r2SCAN gives O at the Σ19 (116)[1-10] symmetric tilt grain boundary in bcc W (one solute atom per 0.62 nm²) (remark: this method missed its lab check) a ΔE$_{seg}$ for the lowest-energy segregation site, bulk W interstitial reference (negative = attractive) of -3.62 eV.